Cu4FeGa6Mn (I4/mmm, No. 139) by DFT (r2SCAN) (remark: doubtful: the cell and its end members may not have kept one structure) → enthalpy of mixing ΔH_mix from the P4/mmm end members FeCu2Ga3 and MnCu2Ga3 19.30 meV atom⁻¹